DFT results

cubic K4UTa3O12 (Im-3m); r2SCAN+U; nearest neighbours (Ta–O): 1.95 Å; nearest neighbours (U–O): 2.12 Å; nearest neighbours (K–O): 2.88 Å
tetragonal SrCaSb (I4/mmm); r2SCAN+rVV10; nearest neighbours (Ca–Sb): 3.32 Å; nearest neighbours (Sr–Sb): 3.37 Å
orthorhombic SrCaPdPt (Amm2); r²SCAN; nearest neighbours (Pd–Pt): 2.75 Å; nearest neighbours (Ca–Pd): 3.05 Å; nearest neighbours (Sr–Pt): 3.08 Å
HfZr2C2 (C2/c); r²SCAN; nearest neighbours (Hf–C): 2.24 Å; nearest neighbours (Zr–C): 2.27 Å
Ti6NbBi (Amm2); r²SCAN; nearest neighbours (Ti–Ti): 2.74 Å; nearest neighbours (Ti–Nb): 2.76 Å; nearest neighbours (Ti–Bi): 2.90 Å
trigonal Ba3MgZn8 (P3m1); r²SCAN; nearest neighbours (Zn–Zn): 2.62 Å; nearest neighbours (Mg–Zn): 2.90 Å; nearest neighbours (Ba–Zn): 3.26 Å
monoclinic PuS2Cl2 (C2/m); r2SCAN+rVV10; nearest neighbours (S–S): 2.04 Å; nearest neighbours (Pu–Cl): 2.70 Å
monoclinic Cu3Se2F2 (P2_1/c); r²SCAN; nearest neighbours (Cu–F): 1.94 Å; nearest neighbours (Cu–Se): 2.35 Å
La3BC3 (Cmcm); r²SCAN; nearest neighbours (B–C): 1.45 Å; nearest neighbours (La–C): 2.49 Å
orthorhombic KTlHgSnTe4 (I222); r2SCAN+rVV10; nearest neighbours (Sn–Te): 2.78 Å; nearest neighbours (Hg–Te): 2.89 Å; nearest neighbours (Tl–Te): 3.56 Å; nearest neighbours (K–Te): 3.59 Å
triclinic Li7Cu6O12 (P-1); r²SCAN; nearest neighbours (Cu–O): 1.80 Å; nearest neighbours (Li–O): 1.88 Å
hexagonal Ba7As3 (P6_3mc); r2SCAN+rVV10; nearest neighbours (Ba–As): 3.29 Å
orthorhombic HfZrP2S2 (Imm2); r²SCAN; nearest neighbours (P–P): 2.23 Å; nearest neighbours (Hf–S): 2.58 Å; nearest neighbours (Zr–S): 2.61 Å
rhombohedral Au6Zn8In (R-3); r²SCAN; nearest neighbours (Au–Zn): 2.54 Å; nearest neighbours (Au–In): 2.78 Å
DyCu4In (F-43m); r²SCAN; nearest neighbours (Cu–Cu): 2.52 Å; nearest neighbours (Cu–In): 2.97 Å; nearest neighbours (Dy–Cu): 2.97 Å
monoclinic BaSr2MgBr8 (P2/m); r2SCAN+rVV10; nearest neighbours (Mg–Br): 2.68 Å; nearest neighbours (Sr–Br): 3.03 Å; nearest neighbours (Ba–Br): 3.15 Å
orthorhombic Ti3B3N (Cmcm); r²SCAN; nearest neighbours (B–B): 1.75 Å; nearest neighbours (Ti–N): 1.98 Å; nearest neighbours (Ti–B): 2.30 Å
cubic La6Mg2CoRu (Fm-3m); r²SCAN; nearest neighbours (La–Co): 2.69 Å; nearest neighbours (La–Ru): 2.76 Å; nearest neighbours (La–Mg): 3.86 Å
tetragonal Mo2MnB2 (P4/mbm); r²SCAN; nearest neighbours (B–B): 1.84 Å; nearest neighbours (Mo–B): 2.34 Å; nearest neighbours (Mn–B): 2.35 Å
rhombohedral GdHI (R-3m); r2SCAN+rVV10; nearest neighbours (Gd–H): 2.24 Å; nearest neighbours (Gd–I): 3.11 Å
MgHg2Br6 (C2/m); r2SCAN+rVV10; nearest neighbours (Hg–Br): 2.53 Å; nearest neighbours (Mg–Br): 2.57 Å
tetragonal Y4Rh3Pd (P4/mmm); r²SCAN; nearest neighbours (Y–Rh): 2.96 Å; nearest neighbours (Y–Pd): 2.99 Å
orthorhombic La3Cu2Si3 (Cmcm); r²SCAN; nearest neighbours (Si–Si): 2.38 Å; nearest neighbours (Cu–Si): 2.43 Å; nearest neighbours (La–Si): 3.04 Å
rhombohedral K3MnIn3Br8 (R-3m); r2SCAN+U+rVV10; nearest neighbours (Mn–Br): 2.74 Å; nearest neighbours (K–Br): 3.22 Å; nearest neighbours (In–Br): 3.27 Å
C10H11NO3S (P-1); r2SCAN+rVV10; nearest neighbours (C–H): 1.08 Å; nearest neighbours (C–O): 1.22 Å; nearest neighbours (C–C): 1.38 Å; nearest neighbours (C–N): 1.41 Å; nearest neighbours (O–S): 1.44 Å
Co4Ga3Al (P4/mmm); r²SCAN; nearest neighbours (Co–Ga): 2.46 Å; nearest neighbours (Co–Al): 2.47 Å
orthorhombic W5Al (Cmmm); r²SCAN; nearest neighbours (W–W): 2.63 Å; nearest neighbours (W–Al): 2.74 Å
V2OF5 (P1); r2SCAN+U; nearest neighbours (V–O): 1.64 Å; nearest neighbours (V–F): 1.91 Å
ZnSbF5 (Cc); r²SCAN; nearest neighbours (Zn–F): 1.94 Å; nearest neighbours (Sb–F): 1.98 Å
tetragonal Y2VZnN (P4/mmm); r²SCAN; nearest neighbours (V–N): 1.94 Å; nearest neighbours (Y–N): 2.45 Å; nearest neighbours (Y–Zn): 3.13 Å
tetragonal Cs2Rb3Br3F2 (I4/mmm); r2SCAN+rVV10; nearest neighbours (Rb–F): 2.56 Å; nearest neighbours (Cs–F): 2.80 Å; nearest neighbours (Rb–Br): 3.30 Å
V3FePt12 (P4/mmm); r²SCAN; nearest neighbours (V–Pt): 2.74 Å; nearest neighbours (Fe–Pt): 2.75 Å; nearest neighbours (Pt–Pt): 2.75 Å